crystal, symmetry, case, method, remark, formation energy for E_F in the middle of the band gap [eV], q minimizing the formation energy E_f(q) at E_F = E_g/2 above the VBM [e], defect formation energy of the 0 charge state for E_F at the valence band edge [eV], defect formation energy of the -1 charge state for E_F at the valence band edge [eV], defect formation energy of the -2 charge state for E_F at the valence band edge [eV]
3R-MoS2, R3m, "Cu on Mo's site, with the pure elements as reservoirs", hybrid DFT (HSE06), a hybrid suits this metal reservoir poorly; not checked against measurements, 6.02, -1, 6.41, 6.69, 7.60